Computed values

crystal & symmetry & system & functional & remark & result \\
\hline
NiSi & Pnma & free-standing 3.07 nm thick (100) film, 48 atomic layers, both faces Si-terminated and cut 0.87 Å above the next Ni layer, 300 K, current along [001] & PBEsol on rescaled r²SCAN geometries & not checked against measurements & conductance per unit width in the ballistic limit 15.7 G₀/nm; ballistic conductance per unit area 0.398 ×10¹⁵ S/m²; ballistic G/A as a fraction of the bulk value 0.778; conductivity relative to bulk at the same constant relaxation time 0.539 \\
gas-phase reaction B(iPr)Cl2 → BHCl2 + propene & - & - & transition-state theory on ωB97M-V//PBE0-D3(BJ) & not checked against measurements & log10 of the high-pressure-limit unimolecular rate constant k∞ in s⁻¹ at 200 °C -6.5; log10 of the high-pressure-limit unimolecular rate constant k∞ in s⁻¹ at 300 °C -3.1; log10 of the high-pressure-limit unimolecular rate constant k∞ in s⁻¹ at 400 °C -0.8 \\
SiF4 adsorbed on Ru/Si-terminated CsCl-type RuSi(110) & - & - & r²SCAN+rVV10//rev-vdW-DF2 & the same calculation in rev-vdW-DF2 missed its lab check & ΔE$_{ads}$ (negative for stable adsorption) -0.27 eV; E$_f$ [HF(g)/SiH$_4$(g)/H$_2$(g) reference] -5.81 eV \\
hydroxylated m-HfO$_2$($\bar{1}$11) with 2.3 terminal and 2.3 bridging OH groups per nm² & - & band of the bend of OH bonded to two Hf (the 5th highest in wavenumber of 5 such; one mode per cell) at the reacting site after the step O-H* + HfI4 → O-HfI3* + HI, in-plane cell area of 1.3 nm² & r²SCAN+rVV10 & such values missed their lab check in r2SCAN+rVV10; the product may have lower forms & ω$_{harm}$ 586 cm⁻¹ \\
Si(001)-2x1:Cl & - & reaction P(SiH3)3(g) + Cl* → P(SiH3)2* + SiH3Cl(g) (exchange with a surface group; the two bonds swap partners) at a surface Ge atom next to Si, A = 2.36 nm² per surface cell & ωB97M-V//r²SCAN+rVV10 with a CCSD(T) cluster correction & not checked against measurements & ΔE‡ (from the adsorbed state) 0.89 eV; E$_{TS}$ relative to separated reactants 0.50 eV; E$_a$,rev (from adsorbed products) 0.84 eV \\
amorphous In-Ga-Zn-O (In:Ga:Zn = 1:3:6) & - & O atom (bonded to 1 In and 3 Zn; 3.81 Å from the defect) at an O vacancy holding two H (charge +2; as one H on metal and a hydroxyl; the missing O was bonded to 1 In, 1 Ga and 2 Zn; nearest metals Ga at 1.9 Å, Zn at 2.0 Å, Zn at 2.2 Å, In at 3.1 Å and Ga at 3.5 Å) & HSE06 on r²SCAN geometries & such values missed their lab check; a learned potential made the glass & ¹⁷O quadrupole coupling C_Q (eQV_zz/h) -2.58 MHz \\
quartz (SiO$_2$) & #154 & chromium substituting for silicon (CrSi), charge -1, spin 3/2, about C2 symmetry, nucleus: O with 1 Si at 1.58 Å and 1 Cr at 1.83 Å, 1.83 Å from the atom with the most spin, mean of 2 alike & r²SCAN on HSE06 geometries & in a test radical the isotropic part was over 25% off the all-electron value & a$_{iso}$(¹⁷O) -1.27 MHz; ¹⁷O axial hyperfine parameter b with A∥ = a + 2b 1.85 MHz \\
low-density amorphous structure of InGaZnO$_4$ at 5.53 grams per cubic centimetre & - & Zn atom (bonded to 4 O; 3.36 Å from the defect) at an O vacancy (charge +2; the missing O was bonded to 1 In and 2 Ga; nearest metals In at 2.1 Å, Ga at 2.6 Å, Ga at 2.6 Å, In at 3.3 Å and Zn at 3.4 Å) & r2SCAN & such values missed their lab check; a learned potential made the glass & C_Q(⁶⁷Zn) 20.8 MHz; η$_Q$ 0.41 \\
reaction MoCp2* + O* → Mo(cyclo[CCHCHCHCH])(Cp)* + OH* on Mo(111) & - & - & rev-vdW-DF2 & - & C-H bond length in the transition state (breaking bond) 1.43 angstrom; length of the forming H-O bond in the transition state 1.24 angstrom; magnitude of the imaginary frequency at the transition state in the rigid-slab approximation 1372 cm⁻¹; net Bader charge of the adsorbate at the transition state -2.17 e; zero-point vibrational energy correction to the forward reaction barrier -0.15 eV \\
polar Pca2₁ HfO$_2$ with cation-site fractions of 3.12% Lu and 3.12% Ta & - & fully relaxed, one Hf$_{30}$LuTaO$_{64}$ SQS, lowest unconstrained polarization switching pathway found for 32 f.u. & r²SCAN+rVV10 & not checked against measurements & ferroelectric switching energy barrier 59.5 meV per formula unit \\
bare Ru(0001) & - & reacted trisilylamine (split into H6NSi3 (on Ru) and 3 × H (on Ru)), coverage 0.99 per nm² & r²SCAN on r²SCAN+rVV10 geometries & other products may be lower & WF after adsorption 4.69 eV \\
isolated slab with 6 metal-atom layers built from bulk ferroelectric Pca21 ZrO$_2$ in the (010) orientation & - & polar along c, each face carrying 2 HF per 27 Å² surface cell & HSE06 on r²SCAN+rVV10 geometries & this method missed its lab check; sensitive to the arrangement of H; the k-mesh can miss a band edge & ionisation energy from the bulk band edge (face with the higher vacuum level) 8.07 eV; IE from the bulk valence band edge (lower-E$_{vac}$ face) 7.91 eV \\
rutile (001) TiO$_2$/GeO$_2$ SL & - & 3 and 3 cation planes in turn, stress-free, space group Amm2, the ideal rutile cell's axes a ≤ b, single domain at 0 K and fixed strain & LDA & the same calculation in r2SCAN+rVV10 missed its lab check; the cell is polar, so this may be a frozen ferroelectric's response; undoped rutile TiO2 comes out much too soft & mean static relative permittivity 37.3; out-of-plane static dielectric constant 25.4; static relative permittivity along the a axis 43.3; static dielectric tensor component ε$_{bb}$ 43.3; c-axis static κ 25.4 \\
tetragonal (P42/nmc) HfO2 with Y on 6.25% of the cation sites and compensating vacancies on 1.56% of the O sites & - & clamped to the polar phase's (001) plane at +1% biaxial strain, in its own lowest orientation, one quasi-random Hf30Y2O63 cell & r2SCAN & the same calculation in r2SCAN+rVV10 missed its lab check; the tetragonal cell is distorted, and is tetragonal only on average & orientationally averaged static dielectric constant, clamped cell 28.0; strain-clamped static relative permittivity normal to the film, fourfold axis perpendicular to the film normal 28.2; lowest principal static dielectric constant at constant strain 17.1; middle eigenvalue of the static dielectric tensor at fixed strain 27.5; largest principal static dielectric constant at fixed strain 39.5 \\
gas-phase silylation reaction ScBr$_3$ + Si$_2$H$_6$ → Sc(SiH$_3$)Br$_2$ + SiH$_3$Br & - & - & transition-state theory with Eckart tunneling on PBE0-D3(BJ)//ωB97X-D3(BJ) & not checked against measurements & log₁₀[k$_∞$(100 °C)/(cm³ molec⁻¹ s⁻¹)] -27.7; log₁₀[k$_∞$(200 °C)/(cm³ molec⁻¹ s⁻¹)] -24.0; log₁₀[k$_∞$(300 °C)/(cm³ molec⁻¹ s⁻¹)] -22.1; log₁₀[k$_∞$(400 °C)/(cm³ molec⁻¹ s⁻¹)] -20.9 \\
Sn-substitutional Ga in freestanding ML 1T-SnS$_2$ & - & - & rev-vdW-DF2 & such values missed their lab check & transition level (+1/-1) above E$_v$ 0.62 eV; transition level (+1/-1) below E$_c$ 0.86 eV; Fermi-level position of the +1/-1 charge-state transition, with the vacuum level as zero -6.32 eV \\